GaAlN2 (P3m1, #156), +1% biaxial strain in the (0001) plane
functional: PET-OMat-S (machine-learned potential)
E_strain: 2.888 meV per atom
direction-averaged in-plane stress σ_ip (positive for tension): 4.073 GPa